First-principles data

Compound  Symmetry  Method  Spectral reflectance R(λ) at 450 nm [%]  Spectral reflectance R(λ) at 550 nm [%]  Spectral reflectance R(λ) at 633 nm [%]  Spectral reflectance R(λ) at 650 nm [%]
tetragonal GeNbNi  I4/mmm  DFT-r2SCAN  55  53  54  54